Computed values

Task: estimate the PBEsol result for YHOSe (P21/m).
Answer: volume 16.2 Å³ per atom

Q: What does LAK give for tetragonal CdSiP2 (cadmium silicon diphosphide) (I-42d) (-1% equibiaxial strain in (001))?
A: The calculated min. direct gap is 2.046 eV.
In the lab, unstrained CdSiP2 (I-42d) shows a smallest direct gap of 2.71 eV (300 K, reflectance spectra).

Q: What does r2SCAN give for orthorhombic Sr2CdBi2 (Cmc2_1) (using the Sr2MgBi2 cell parameters)?
A: The lowest zone-center optical phonon frequency (negative if imaginary) is 41.33 1/cm.

Task: estimate the MACE-MPA-0 (machine-learned potential) result for cubic Co2AlSi (Fm-3m) (+1.6% equibiaxial strain in (110)).
Answer: volume 11.0 Å³ per atom

Q: What does PET-OMAD-S+D3(BJ) (machine-learned potential) give for Mo2Se3Te (P-6m2)?
A: The elastic stiffness constant C44 is 31.11 GPa and the Poisson's ratio ν_H in the Hill approximation is 0.238.

Q: What does HSE03 give for tetragonal Ti4NiPd (P4/mmm)?
A: The volume is 15.2 Å³ per atom.

Task: estimate the r2SCAN result for tetragonal ScPdIn2 (P4/mmm).
Answer: volume 19.8 Å³ per atom

Q: What does HSE06 give for LaZnCu4 (F-43m)?
A: The K_0 is 86 GPa.

Q: What does PBEsol give for Y3Au2Si (P4/mmm)?
A: The DOS near E_F (about ±0.2 eV) is 0.713 states/eV per atom, the Drude ħω_p (rms average over x, y and z) is 4.109 eV, the intraband plasma frequency ω_p (E ∥ ab) is 4.347 eV, the ħω_p,c is 3.588 eV, the orientationally averaged ρλ figure of merit is 15.13 10⁻¹⁶ Ω m² and the product of resistivity and electron mean free path in the ab plane is 13.35 10⁻¹⁶ Ω m².

Q: What does SevenNet-0 (machine-learned potential) give for tetragonal Ba2MgS2Cl2 (I4/mmm)?
A: The K_0 is 35 GPa.

Q: What does PBEsol give for monoclinic RbAsCl2F2 (C2) (remark: doubtful: the cell and its end members may not have kept one structure)?
A: The ΔE_mix vs. C2 RbAsF4 and C2 RbAsCl4 is 2.524 meV atom⁻¹.

Q: What does PET-OMAD-S (machine-learned potential) give for rhombohedral SnZrCl6 (R-3)?
A: The volume is 27.3 Å³ per atom.

Task: estimate the PBEsol result for orthorhombic TaPt (Cmcm).
Answer: DOS near E_F (about ±0.2 eV) 0.913 states/eV per atom, Fermi-surface average of v_F 3.310 10⁵ m/s, modulus of rigidity (Hill average) 61.10 GPa, VRH-averaged elastic modulus E 169.9 GPa, Drude ħω_p (rms average over x, y and z) 4.779 eV and orientationally averaged ρλ figure of merit 8.828 10⁻¹⁶ Ω m²

Q: What does PBEsol give for rhombohedral Zr3TeSe2 (R32)?
A: The calculated band gap E_g is 0.00 eV.

Task: estimate the r2SCAN result for orthorhombic Ta2TiFe3Co3Si3 (Imm2).
Answer: total magnetic moment per atom 0.42 μ_B/atom

Task: estimate the AM05 result for tetragonal Ag2AuIn (P4/mmm).
Answer: DOS near E_F (about ±0.2 eV) 0.287 states/eV per atom and Fermi-surface average of v_F 12.14 10⁵ m/s

Q: What does r2SCAN give for Heusler TaCo2Ga (-3.6% equibiaxial strain in (001)) (remark: without LO-TO splitting)?
A: The highest phonon wavenumber at q = 0 (without LO–TO splitting) is 258 1/cm.

Task: estimate the SG4 result for tetragonal BaMg4GeSi2 (P4/mmm).
Answer: formation enthalpy -0.36 eV/atom

Q: What does PBEsol give for hexagonal LaPt3Al2 (P6/mmm)?
A: The a-axis lattice constant is 5.591 angstrom, the lattice parameter c is 3.958 angstrom, the calculated density is 12.06 g/cm3, the average nearest-neighbour interatomic distance is 2.666 angstrom and the average nearest-neighbor distance around Pt (CN = 8) is 2.675 angstrom.

Q: What does OFR2 give for orthorhombic W2TaAl3 (Cmmm)?
A: The DOS near E_F (about ±0.2 eV) is 0.497 states/eV per atom.

Q: What does PET-OMat-S (machine-learned potential) give for tetragonal LiSrSb (P4/nmm) (remark: without LO-TO splitting)?
A: The highest phonon wavenumber at q = 0 (without LO–TO splitting) is 348 1/cm.

Q: What does PBEsol give for tetragonal CdZnS2 (I-42d)?
A: The lowest zone-center optical phonon frequency (negative if imaginary) is 63.47 1/cm, the mean phonon thermal conductivity κ_ph at a temperature of 300 K is 11.42 W m⁻¹ K⁻¹, the lattice thermal conductivity perpendicular to the c axis at room temperature is 11.86 W m⁻¹ K⁻¹ and the isotropic average of the lattice thermal conductivity tensor at room temperature in the absence of isotopic disorder is 11.98 W m⁻¹ K⁻¹.

Task: estimate the r2SCAN result for tetragonal TiTaWAg (P4mm).
Answer: ρ_ab (phonon-limited, 300 K) 40.72 micro-ohm cm, e-ph resistivity at room temperature (I ∥ c) 28.98 micro-ohm cm, λ 0.642 and electronic MFP λ_e (T = 300 K) 2.981 nm

Task: estimate the PBEsol result for tetragonal Hf2Sn2O (P4/mmm).
Answer: elastic stiffness constant C33 337.4 GPa, elastic stiffness constant C44 31.69 GPa, Poisson's ratio ν_H in the Hill approximation 0.348, speed of sound (longitudinal, polycrystalline) 3.944 km s⁻¹, transverse acoustic velocity v_T in polycrystalline form 1.905 km s⁻¹ and elastic Debye temperature θ_D 238.3 K

Q: What does HSE06+D3(BJ) give for Ir2SnGeSe8 (P-1)?
A: The calculated band gap E_g is 0.00 eV.

Task: estimate the optB86b-vdW result for orthorhombic SrAlSi (Cmcm).
Answer: formation enthalpy -0.32 eV/atom

Q: What does r2SCAN give for rhombohedral perovskite caesium germanium iodide (remark: without LO-TO splitting)?
A: The highest phonon wavenumber at q = 0 (without LO–TO splitting) is 143 1/cm.

Q: What does HSE06 give for tetragonal TiZn (P4/mmm)?
A: The volume is 15.6 Å³ per atom.

Q: What does PET-OMat-S (machine-learned potential) give for tetragonal Li6S2Se (I4/mmm)?
A: The modulus of rigidity (Hill average) is 29.35 GPa, the VRH-averaged elastic modulus E is 69.99 GPa, the elastic stiffness constant C11 is 77.35 GPa, the elastic stiffness constant C12 is 17.71 GPa, the elastic stiffness constant C13 is 18.53 GPa and the elastic stiffness constant C33 is 76.96 GPa.

Task: estimate the PBEsol result for La2Sc2Si2N (I4/mmm).
Answer: K_0 85 GPa

Q: What does HSE06 give for Ga3AsN2 (Cmc21)?
A: The a-axis lattice constant is 10.38 angstrom, the lattice parameter b is 5.942 angstrom, the lattice parameter c is 5.596 angstrom, the calculated density is 6.010 g/cm3 and the average nearest-neighbour interatomic distance is 2.050 angstrom.

Q: What does HSE06+BSE give for NaCaInF6 (P3)?
A: The E_b^exc of the direct-exciton ground state is 1.537 eV, the energy of the first bright exciton is 5.715 eV and the index of refraction at 589 nm (excitons included) is 1.620.